Simulation summary

crystal  space group  case  functional  result
Al₃AgSc₄  Pmmm, #47  -  BLYP  density of states within about 0.4 eV of the Fermi energy 0.714 states/eV per atom
NaCl-type barium polonide  -  barium-site cesium, on 1 of 16 sublattice sites  PBEsol  substitutional energy 2.6 eV
Cu₂YLaO₄(112̄0) surface  P3̄m1, #164  7.3 Å slab  PBEsol  calculated smallest direct gap 2.058 eV
Hf4NbN4  I4/m  -  r2SCAN  density of states within about 0.2 eV of the Fermi energy 0.298 states/eV per atom